Q: What does LDA give for the (100) face of Ga2MgY2 (P4/mbm, tetragonal) (14.6 Å film) (remark: doubtful: it includes the strain energy of another functional's geometry)?
A: The surface energy is 1.50 J/m2.

Q: What does MACE-MPA-0 (machine-learned potential) give for the (0001) face of Ca2IrZn6 (P-3m1, trigonal) (11.9 Å film)?
A: The surface energy is 0.77 J/m2.

Q: What does TPSS give for the (010) face of N6Sr (Fddd, orthorhombic) (14.4 Å film) (remark: doubtful: it includes the strain energy of another functional's geometry)?
A: The surface energy is 0.27 J/m2.

Task: estimate the HSE06 result for the (001) surface of CeRuSn (C2/m) (19.2 Å film) (remark: doubtful: it includes the strain energy of another functional's geometry).
Answer: surface energy 1.16 J/m2

Task: estimate the PET-OMAD-S (machine-learned potential) result for the (11-20) face of C2Ta2V (R-3m, rhombohedral) (4.6 Å film).
Answer: surface energy 3.44 J/m2

Task: estimate the PBEsol result for the (110) surface of Y5Cu4Al (P4/mmm) (9.7 Å film).
Answer: surface energy 1.21 J/m2

Q: What does vdW-DF3-opt2 give for the (100) face of Ag4Zn (C2/m, monoclinic) (9.5 Å film) (remark: doubtful: it includes the strain energy of another functional's geometry)?
A: The surface energy is 1.21 J/m2.

Task: estimate the PET-OMat-S (machine-learned potential) result for the (10-10) face of NiSnY (P-62m, hexagonal) (18.7 Å film).
Answer: surface energy 1.22 J/m2